Q: What does RPBE on rescaled PBEsol geometries give for adsorbed atomic I on the (111) surface of Cu in Fm-3m (unreconstructed, with the A step (close-packed, with a square microfacet), on the vicinal (557) surface with terraces 12.4 Å wide, one I per 7.6 Å of step, with I at the step, in an hcp hollow, bonded to 2 Cu of the step's edge and 1 Cu of the terrace) (remark: not checked against measurements)?
A: The energy relative to the most stable terrace site is -0.25 eV.